Simulation summary

compound; space group; system; functional; remark; result
Ag3 F2 Se1; No. 71; -; HSE06; -; DOS within ~0.2 eV of E_F 0.196 states/eV per atom
CrWCN; P3m1; (11-20) surface, 5.6 Å film; r2SCAN; -; DOS within ~0.2 eV of E_F 0.521 states/eV per atom
Zr3Se; I-4; (110) surface, 7.8 Å film; LDA; -; DOS within ~0.2 eV of E_F 1.072 states/eV per atom
Ba1 Ge2 Sn2; No. 139; (100) surface plane, thickness t = 4.9 Å; PBEsol; -; DOS within ~0.2 eV of E_F 0.518 states/eV per atom
Ag3Al; C2/m; (100) surface, 4.0 Å film; HSE06; doubtful: the cells may differ in a second way, such as a distortion that only some of them made, so their differences needn't come from the stated change; DOS within ~0.2 eV of E_F 0.235 states/eV per atom
Hf2 O8 Ti1 W1; No. 44; (100) surface plane, thickness t = 10.0 Å; BLYP; -; "DOS within ~0.2 eV of E_F 0.321 states/eV per atom; near-E_F spin polarization 69.41 %; maximum local spin moment 1.465 μ_B"
Ag2 Cu1; No. 69; (001) surface plane, thickness t = 16.4 Å; r2SCAN; -; DOS within ~0.2 eV of E_F 0.267 states/eV per atom
Si1 Ta1 V1; No. 129; (100) surface plane, thickness t = 8.8 Å; r2SCAN; -; DOS within ~0.2 eV of E_F 0.694 states/eV per atom